DFT results

crystal	symmetry	case	theory	remark	result
HfO2	-	PKA on the O sublattice, monoclinic baddeleyite structure, axes a < b < c, β = 99°, bonded to 3 Hf, 192-atom cell at 0 K, kicked along [-0.48 0.21 1], 46° from pointing at a bonded neighbour, on a line that passes 1.1 Å from the O atom 2.5 Å ahead, one trajectory after a recoil of 88.7 eV	RPBE on r2SCAN geometries	not checked against measurements	stored energy of the relaxed damage 4.94 eV
Sb2Te3	-	recoiling Te atom, tetradymite structure, bonded to 3 Sb, 140-atom cell at 0 K, at r2SCAN+rVV10's lattice, kicked about 3° off [10-10], 64° from pointing at a bonded neighbour, on a line that passes 1.8 Å from the Sb atom 4.9 Å ahead, one trajectory after a recoil of 8.29 eV	HSE06 on r2SCAN geometries	not checked against measurements	stored energy of the relaxed damage 2.95 eV
AlF3	-	PKA on the F sublattice, α-AlF3 structure, bonded to 2 Al, 176-atom cell at 0 K, kicked about 3° off [0001], 54° from pointing at a bonded neighbour, on a line that passes 0.8 Å from the F atom 4.1 Å ahead	r2SCAN molecular dynamics	not checked against measurements	stored energy E_stored of the relaxed displacement damage from a primary knock-on atom of 15.7 eV 5.45 eV; stored energy E_stored of the relaxed displacement damage from a primary knock-on atom of 17.2 eV 5.53 eV
AlSb	F-43m	recoiling Al atom, bonded to 4 Sb, 144-atom cell at 0 K, kicked along [0.27 -0.77 1], 48° from pointing at a bonded neighbour, on a line that passes 1.1 Å from the Al atom 4.2 Å ahead, one trajectory after a recoil of 9.95 eV	RPBE on r2SCAN geometries	not checked against measurements	stored energy of the relaxed damage 3.89 eV